Computed values

At the DD-RSH-CAM level, a Fe-for-Nb substitution in ferroelectric lithium niobate [R3c, No. 161] (remark: this charge state isn't settled) shows a d_min(Fe–O), q = +6 of 1.78 Å, a Fe dopant offset from the lattice site at q = +6 of 1.10 Å, a d_min(Fe–O), q = +5 of 1.79 Å, a Fe dopant offset from the lattice site at q = +5 of 1.14 Å, a d_min(Fe–O), q = +4 of 1.86 Å and a Fe dopant offset from the lattice site at q = +4 of 0.80 Å.